PBEsol gives the (100) facet of rammelsbergite (nickel diarsenide) (Pnnm) (7.0 Å thin film) a density of states N(E) averaged over approximately EF ± 0.2 eV of 0.496 states/eV per atom. LDA predicts that the (112̄0) facet of CdPb (R3̄m) (11.8 Å thin film) has a density of states N(E) averaged over approximately EF ± 0.2 eV of 0.492 states/eV per atom. PBE predicts that the (111) facet of CaF2-type iron disilicide (9.3 Å thin film) has a density of states N(E) averaged over approximately EF ± 0.2 eV of 0.712 states/eV per atom and a largest single-site spin moment (m_max) of 0.000 μ_B. PBE gives TiMo (Cmmm) a density of states N(E) averaged over approximately EF ± 0.2 eV of 1.146 states/eV per atom and an average Fermi velocity of 4.618 10⁵ m/s. PBEsol gives a (001) surface slab of In₂Sn (~7 Å thick ({110} of the parent tetragonal lattice), outermost In replaced by Mg) a density of states N(E) averaged over approximately EF ± 0.2 eV of 0.526 states/eV per atom. PBEsol predicts that the (100) facet of rutile-type iridium oxide (6.8 Å thin film) has a density of states N(E) averaged over approximately EF ± 0.2 eV of 0.809 states/eV per atom. WC gives the (010) facet of InSn (C2/m) (8.5 Å thin film) a density of states N(E) averaged over approximately EF ± 0.2 eV of 0.604 states/eV per atom. PBE predicts that B2 MgAu (Pm3̄m) has a density of states N(E) averaged over approximately EF ± 0.2 eV of 0.289 states/eV per atom and an average Fermi velocity of 13.37 10⁵ m/s. LDA predicts that CoNiGeSi (Pmc2₁) has a density of states N(E) averaged over approximately EF ± 0.2 eV of 0.334 states/eV per atom. PBE gives the (010) surface of PdNiSi2 (Pmc21) (11.9 Å film) a density of states N(E) averaged over approximately EF ± 0.2 eV of 0.471 states/eV per atom. PBE gives Ni₂AuSn (Cmcm) a density of states N(E) averaged over approximately EF ± 0.2 eV of 0.529 states/eV per atom. PBE predicts that the (100) facet of SnSb (tin antimonide) (I4̄m2) (12.1 Å thin film) has a density of states N(E) averaged over approximately EF ± 0.2 eV of 0.461 states/eV per atom. LDA gives a sheet of O1-CoO2 (P-3m1) (1 layer) a density of states N(E) averaged over approximately EF ± 0.2 eV of 0.789 states/eV per atom, a spin polarization around the Fermi energy of -62.34 % and a largest single-site spin moment (m_max) of 0.703 μ_B. PBE predicts that PtGe₂ (platinum digermanide) (Pnnm) has a density of states N(E) averaged over approximately EF ± 0.2 eV of 0.351 states/eV per atom. r2SCAN predicts that the (101̄1) facet of hR3-calcium disilicide (12.9 Å thin film) has a density of states N(E) averaged over approximately EF ± 0.2 eV of 0.387 states/eV per atom. r2SCAN predicts that TaCo₂Al (P4/mmm) has a density of states N(E) averaged over approximately EF ± 0.2 eV of 0.646 states/eV per atom and an average Fermi velocity of 4.038 10⁵ m/s. RPBE gives the (010) facet of ordered Nb₀.₅Ta₀.₅Si (Amm2) (8.2 Å thin film) a density of states N(E) averaged over approximately EF ± 0.2 eV of 0.465 states/eV per atom. revPBE predicts that the (0001) surface of HfZr3 (P63/mmc) (10.2 Å film) has a density of states N(E) averaged over approximately EF ± 0.2 eV of 1.457 states/eV per atom. PBEsol predicts that AlB₂P₂As (P3m1) has a density of states N(E) averaged over approximately EF ± 0.2 eV of 0.226 states/eV per atom, a Hill shear modulus of 51.19 GPa, a Hill Young's modulus EH of 132.7 GPa, a C11 of 177.3 GPa, a C12 of 21.06 GPa and a C13 of 95.59 GPa. PBE predicts that bcc gold has a density of states N(E) averaged over approximately EF ± 0.2 eV of 0.292 states/eV per atom and an average Fermi velocity of 13.77 10⁵ m/s. PBEsol predicts that PtPb₄ (Ccce) (remark: doubtful) has a density of states N(E) averaged over approximately EF ± 0.2 eV of 0.485 states/eV per atom. LDA predicts that a (001) surface slab of ordered In₀.₅Ga₀.₅Bi (thickness ≈ 15 Å, Sb substituted for the outermost Bi) (remark: doubtful) has a density of states N(E) averaged over approximately EF ± 0.2 eV of 0.377 states/eV per atom. r2SCAN predicts that the (010) surface of MnFe3 (Cmmm) (4.0 Å film) has a density of states N(E) averaged over approximately EF ± 0.2 eV of 1.326 states/eV per atom, a spin polarization around the Fermi energy of -42.16 % and a largest single-site spin moment (m_max) of 2.911 μ_B. PBEsol gives the (101̄0) facet of hexagonal close-packed titanium (10.2 Å thin film) a density of states N(E) averaged over approximately EF ± 0.2 eV of 1.706 states/eV per atom.